Computed values

With harmonic transition-state theory on optB88-vdW//rev-vdW-DF2, we obtain for the reaction NiCl2* + H* → NiCl* + HCl* on Ni-terminated δ-Ni2Si(100) (axes b < a < c) (remark: the same calculation in rev-vdW-DF2 missed its lab check on barriers; the saddle has no imaginary mode on a rigid slab) a log10 of the forward reaction rate per site in s⁻¹ at unit coverages and 200 °C of 1.3, a log10 of the forward reaction rate per site in s⁻¹ at unit coverages and 300 °C of 3.4, a log10 of the forward reaction rate per site in s⁻¹ at unit coverages and 400 °C of 4.9 and a log10 k$_{b}$ (s⁻¹ per site, unit coverages) at 300 °C of 10.5.

Calculations on the reaction InMe3 → C3H8In* + H* (by C-H scission, on the surface's metal atoms; InMe3 = trimethylindium) on bare TiN(100) slab (at a gas pressure of 10 Pa, in a 1.16 nm² simulation cell) with transition-state theory on optB88-vdW//r²SCAN+rVV10 (remark: r2SCAN+rVV10 missed its lab check on sticking probabilities; with estimated vibrations) yield an Arrhenius parameter E$_{a}$ for the rate constant from the adsorbed state at 250 °C of 1.66 eV, a lg(k/s⁻¹) for the reaction starting from the adsorbed state, 250 °C of -3.6, a log10 of the reverse rate constant in s⁻¹ at 250 °C of 5.6 and a base-10 logarithm of the reactive sticking coefficient, 250 °C of -10.5.

With HSE06 on r²SCAN geometries, we obtain for an ordered alloy with Al on 1 of 4 Ga sites in GaAs in F-43m (neutral Ga3AlAs4 cell of symmetry P-43m, in tension along [111], other stresses relaxed) (remark: not checked against measurements; a rough estimate, from a coarse k-mesh; earlier instabilities weren't tested) an ideal tensile strength estimated at the r2SCAN peak strain of 13.5 GPa.

With HSE06 on r²SCAN geometries, we obtain for an O atom (bonded to 2 In and 2 Ga; 3.06 Å from the defect) at interstitial H (charge +1; as a hydroxyl; nearest metals In at 2.5 Å, Ga at 2.7 Å, In at 2.7 Å, In at 2.8 Å and In at 3.1 Å) in amorphous In-Ga-Zn oxide (In:Ga:Zn = 2:1:1) (remark: such values missed their lab check; a learned potential made the glass) a NQCC C_Q for ¹⁷O of 2.40 MHz.

Calculations on wurtzite AlN with Si on 6.25% of the cation sites and compensating vacancies on 2.08% of the cation sites ((0001) film at 0% biaxial strain, one quasi-random Al44Si3N48 cell) with DFT (LDA) (remark: not checked against measurements) yield a v$_{L}$ along c at constant D of 10.85 km/s.

Calculations on solid Zn(C8H14NO2)2 (C8H14NO2 has SMILES CCCN=C(C)C=C([O-])OC) (crystal of discrete molecules packed in P-1, 2 f.u. in the primitive cell) with PBE0-D4//rev-vdW-DF2 (remark: the same calculation in rev-vdW-DF2 missed its lab check on differences between like compounds; melting and decomposition are ignored; this method overstates metal-organics' vapor pressures, on average over tenfold) yield a log10(p$_{vap}$/Pa) at 25 °C of -2.0, a log10(p$_{vap}$/Pa) at 125 °C of 3.3, a log10(p$_{vap}$/Pa) at 175 °C of 5.1, a log10(p$_{vap}$/Pa) at 225 °C of 6.5 and an equilibrium sublimation temperature at p = 1 Torr of 370 K.

Calculations on a free-standing (001) film of 6 cation layers cut from tetragonal (P42/nmc) ZrO2 (indexed on a 3.6 × 3.6 × 5.2 Å cell, with 2 HCl taken up on each face per 26 Å² cell) with PBEsol on r²SCAN+rVV10 geometries (remark: not checked against measurements) yield a surface formation energy (mean of both faces, relative to the crystal and free HCl at 0 K) of -0.20 J m-2, a relative energy ΔE taking the bulk m-phase (P21/c) and isolated HCl at 0 K as zero of 24.9 meV per cation, a bulk energy of the parent phase with respect to monoclinic P21/c bulk of 78.7 meV per cation and an average adsorption energy E$_{ads}$ per HCl molecule, referenced to the clean slab (negative if favourable) of -1.253 eV.

Calculations on a Zn atom (with a share of the trapped electrons; neighbours O at 2.02, 2.05 and 2.08 Å; nearest metal Ga at 2.53 Å; 1.82 Å from the defect) at an O vacancy (charge 0; the missing O was bonded to 1 In, 1 Ga and 2 Zn; nearest metals Ga at 1.5 Å, Zn at 1.8 Å, In at 2.3 Å, Zn at 2.6 Å and Ga at 3.4 Å) in amorphous InGaZnO4 (cooled at 270 K/ps) with r²SCAN ΔSCF (remark: not checked against measurements; a learned potential made the glass; the structure isn't a minimum in HSE06; includes a lasting rearrangement of the glass) yield a Zn 2p BE shift vs. mean Zn BE of the defect-free film of -0.25 eV.

Calculations on a C atom (in CH3S; bonded to 3 H and S) of reacted MeSH (split into CH3S (on W) and H (on W)) on pristine W(110) (θ = 0.88 nm⁻²) with PBEsol ΔSCF on r²SCAN+rVV10 geometries (remark: its lab check passed, but had no case like this; other products may be lower) yield a C 1s binding energy (referenced to the Fermi level, calibrated to one measured line) of 284.85 eV.

Calculations on a two-atom system of uncharged Se and Pb in free space (lowest state found, E(AB) − E(A) − E(B)) with scalar-relativistic PBE0 (remark: not checked against measurements) yield a V(r = 0.8 Å) of 628.2 eV, a V(r = 0.9 Å) of 386.0 eV and a V(r = 1 Å) of 240.0 eV.

Calculations on the C-H pair (interstitial C and interstitial H) in Ir in Fm-3m, no. 225 (supercell of 108 sites, pair distance 4.08 Å, 1 shared host neighbour, C with 6 and H with 6 neighbouring Ir) with RPBE on rescaled r²SCAN geometries (remark: not checked against measurements) yield an E$_{b}$ (positive if bound) of -0.108 eV.

Calculations on Al(N(CH3)3) adsorbed on Al/Rh-terminated RhAl(110) with RPBE//rev-vdW-DF2 (remark: the same calculation in rev-vdW-DF2 missed its lab check) yield an energy of formation from Al(s), CH$_{4}$(g), NH$_{3}$(g) and H$_{2}$(g) of 1.89 eV.

With DFT (r2SCAN), we obtain for the $\mathrm{F_{O}}$-$\mathrm{H_{i}}$ complex in anatase TiO$_{2}$ (charge state +2) a QTAIM charge of a single Ti atom 5.2 Å away from the defect centre of 2.33 e, a QTAIM charge of a single O atom 5.5 Å away from the defect centre of -1.14 e and a QTAIM charge of a single O atom 5.8 Å away from the defect centre of -1.14 e.

With HSE06-D3(BJ)//r²SCAN+rVV10, we obtain for the reaction [C2H3O2]* + Mo(PhEt)2 → [C2H3O2]Mo(PhEt)* + PhEt (Mo(PhEt)2 = bis(ethylbenzene)molybdenum) at a full inhibitor layer of acetic acid (bound by AcOH + NH2* → C2H3O2* + NH3; 4.3 per nm²), less one molecule per cell, on a-Si$_{3}$N$_{4}$ slab terminated by NH$_{2}$ (4.3 nm⁻²) and NH (4.3 nm⁻²) (1.16 nm² surface unit cell) (remark: not checked against measurements; its edge-sharing tetrahedra may be unusually reactive; one patch of a glass that a learned potential made; the slab has a lower form) a reaction energy including product desorption, relative to the separated reactants of 0.63 eV.

Calculations on Te substitutional at the Mo site of freestanding single-layer 2H-MoTe$_{2}$ with dielectric-dependent range-separated hybrid r²SCAN yield a favoured charge state q for E$_{F}$ in the middle of the gap of 0.00 e, a most positive stable charge state of 1 e and a stable charge state, min. of -1 e.

Calculations on the reaction SiCl3N(C(CH3)(NCH(CH3)2))(CH(CH3)2)* → iPr-amd* + SiCl3* on Si-terminated CoSi2(111) (iPr-amd: N,N'-diisopropylacetamidinate) with harmonic transition-state theory on rev-vdW-DF2 (remark: this method missed its lab check on barriers; a lower path, on which other bonds change too, may exist) yield a log10 k$_{b}$ (s⁻¹ per site, unit coverages) at 300 °C of -20.0 and a log10 of the probability of reaction per surface impingement from the gas at 300 °C of -22.6.

With r²SCAN+rVV10, we obtain for the reaction O-AlEt2* + H → O-AlEt(CH2CH2)* + H2 (hydrogen abstraction by a radical; following O-H* + AlEt3 → O-AlEt2* + C2H6; the grafted Al is bonded to one O and one OH of the surface) on hydroxylated α-cristobalite SiO$_{2}$(101) (single silanols, 4.9 OH/nm²) (1.63 nm² surface cell) (remark: no other adsorption site was searched) a zero-point correction to the adsorption energy of the unreacted molecule of 0.01 eV.

With DFT (r2SCAN), we obtain for the O site occupied by F in a stack of amorphous SiO$_{2}$ between two TaN(001) contacts with an extra 4.0 O per nm² (2.5 angstrom from the electrode's outer atomic plane at interface no. 1, bonding partners 1 Si and 1 Ta, 8.0×10¹³ per square centimetre) (remark: one site in one model) a number of electrons transferred from the defect to the electrode (Bader) of 0.51, a shortest bond distance from the F atom, to a neighboring Si of 1.62 Å and a QTAIM atomic charge of F of -0.88 e.

Calculations on the surface reaction N$_{2}$H$_{4}$(ads) → 2 NH$_{2}$(ads) on Rh(111) with CH$_{2}$CHCH$_{2}$ preadsorbed at a coverage of 3.0 nm⁻² (1.01 nm² surface supercell) with RPBE//rev-vdW-DF2 (remark: any barrier to entering the layer is left out) yield an apparent activation energy relative to the gas-phase reactant of 0.57 eV.

Calculations on the aqueous cleavage of the Ge-H bond of GeH(SiH3)F-H (a cluster model of SiGe) by HF (3 further explicit waters, etchant at 1 mol/L, associative path) with PBE0-D3(BJ)/SMD//B3LYP-D4 (remark: this method missed its lab check; ωB97M-V's barriers for Ge and SiGe are far above those from measured etch rates) yield an effective activation Gibbs energy at 25 °C (maximum rise above the lowest preceding minimum, reactants included) of 117.1 kJ/mol and a log10 of the per-bond transition state theory rate in s⁻¹ at 25 °C in 1 M etchant of -7.7.

With HISS, we obtain for the point defect $\mathrm{Mn_{Hf}}$ in ordered Hf$_{0.5}$Zr$_{0.5}$O$_{2}$ in Pc, no. 7 (spin magnetic moments of 4 and 5 μB in charge states -1 and -2, respectively) (remark: such values missed their lab check) a luminescence band width at 0 K for capture of an electron by the defect with charge -1 of 0.68 eV.

With rev-vdW-DF2, we obtain for the band of the C-H stretch of CH2 bonded to C and N (the lower in wavenumber of 2 such; 3 modes per cell) at the reacting site after the step Si-H* + Hf(NEtMe)4 → Si-Hf(NEtMe)3* + HNEtMe on Si(111) with each topmost Si atom capped by a single H (1.2 nm² supercell) (remark: the product may have lower forms) an intensity-weighted harmonic frequency ΣI_iω_i/ΣI_i of 2863 cm-1.

With DFT (PBEsol), we obtain for wurtzite GaN doped with Sc (25% of all cation sites), with the dopants filling adjacent c-planes in sequence (fully relaxed Ga$_{36}$Sc$_{12}$N$_{48}$ supercell) (remark: not checked against measurements) a static k value perpendicular to the c-axis at fixed strain of 11.34 and a static relative permittivity ε$_{r}$ along c at constant strain of 12.19.

Calculations on one Xe atom in glassy Si$_{4}$O$_{5}$N$_{2}$ (at the bottleneck of one simulation cell, within a ring of 6 Si, 1 N and 5 O, centered 1.95 Å from the nearest atom of the unperturbed glass, shortest contact Xe···O 2.69 Å) with r²SCAN on r²SCAN+rVV10 geometries (remark: not checked against measurements; a learned potential made the glass) yield a bottleneck energy of the easiest permeation path through the glass, relative to the permeant in vacuum of 5.03 eV and a percolation barrier for diffusion through the glass, measured from the deepest site of 4.83 eV.

With DFT (r2SCAN), we obtain for AlAs in F-43m (in tension along [110], other stresses relaxed) an elastic strain energy per atom under a tensile strain of 28.1% of 382.9 meV/atom, an elastic strain energy per atom under a tensile strain of 28.7% of 394.5 meV/atom, an elastic strain energy per atom under a tensile strain of 29.4% of 405.7 meV/atom, an elastic strain energy per atom under a tensile strain of 30% of 417.0 meV/atom and an elastic strain energy per atom under a tensile strain of 31.2% of 438.7 meV/atom.

Calculations on gaseous Pt(allyl)2 (name: bis(allyl)platinum) with binary-encounter-Bethe (BEB) theory on Hartree-Fock orbitals with an ωB97M-V threshold (remark: not checked against measurements; Hartree-Fock's electronic state may differ from DFT's) yield a 8 eV total electron ionisation (EI) cross-section of 0.0280 Å², a 10 eV total electron ionisation (EI) cross-section of 0.544 Å², a 12 eV total electron ionisation (EI) cross-section of 1.51 Å², a 15 eV total electron ionisation (EI) cross-section of 3.71 Å², a 20 eV total electron ionisation (EI) cross-section of 8.07 Å² and a 30 eV total electron ionisation (EI) cross-section of 14.5 Å².

With HISS, we obtain for interstitial O in amorphous In-Ga-Zn oxide (In:Ga:Zn = 2:1:2) (at a site where it rests at charge 0 as a peroxide ion, with O bonded to Ga at 2.12 Å, In at 2.23 Å, and O bonded to Ga at 1.94 Å, Zn at 1.97 Å) (remark: a learned potential made the glass; not checked against measurements, and a related check on crystals missed; one site in one model) an E$_{CBM}$ - E(2-/0) of 1.07 eV and an E(2-/0) - E$_{VBM}$ of 2.24 eV.

Calculations on the second intermediate in the aqueous cleavage of the Si-O bond of Si(OH)3-OSiH3 (a cluster model of SiO2) by water (helped by H2SO4) (3 further explicit waters, etchant at 1 mol/L, its parts already together, associative path; at this point: adduct) with ωB97M-V/SMD//B3LYP-D4 yield a Si(central)–O(leaving) Wiberg index of 0.33, an IAO partial charge of the central Si of 1.89 e and an IAO charge on the leaving O of -0.85 e.

Calculations on a single W atom on unsupported pristine trigonal-prismatic (1H) monolayer WSe$_{2}$ at 6% equibiaxial tensile strain with RPBE on r²SCAN+rVV10 geometries (remark: the same calculation in r2SCAN+rVV10 missed its lab check) yield an E$_{ads}$ at the most favorable site, referenced to the isolated atom, positive for binding of 4.98 eV and a penetration transition-state energy vs. free atom of -2.26 eV.

Calculations on a surface Ga atom (bonded to 3 P; 0.6 Å below the surface's top heavy atom; one of 6 alike) of clean (110) surface of GaP with PBEsol ΔSCF on r²SCAN+rVV10 geometries (remark: its calibration, in a metal, may not carry over) yield a Ga 2p3/2 binding energy (referenced to the vacuum level, calibrated to one measured line) of 1122.16 eV.

With transition-state theory on r²SCAN+rVV10, we obtain for the reaction [C6H17N2Si]* + RuCp2 → C5H5* + [C6H17N2Si]Ru(C5H5)* (RuCp2 = bis(cyclopentadienyl)ruthenium) at a full inhibitor layer of bis(dimethylamino)dimethylsilane (bound by SiMe2(NMe2)2 → SiC6H17N2* + ½ H2; 1.9 per nm²) on bare Ru(0001) surface (at a gas pressure of 10 Pa, in a 1.57 nm² simulation cell) (remark: not checked against measurements; an unconfirmed saddle; with estimated vibrations) a log₁₀ of the Arrhenius prefactor for the surface reaction starting from the adsorbed state, in s⁻¹, at 250 °C of 12.1 and a lg(k/s⁻¹) for the reaction starting from the adsorbed state, 250 °C of -10.1.

Calculations on the reaction Zn(NMe2)* + F* + HNMe2(g) → Zn(NMe2)2* + HF(g) at a top Zn atom (originally bonded to 4 F and 1 O) on fluorinated wurtzite ZnO(10-10), with 11.9 F per nm² (1.34 nm² cell) with HSE06-D3(BJ)//r²SCAN+rVV10 (remark: not checked against measurements; the last uptake includes an O atom's return to its site; the surface is metastable, as it has a lower form) yield a ΔE$_{rxn}$ for the ligand-uptake step of 0.22 eV.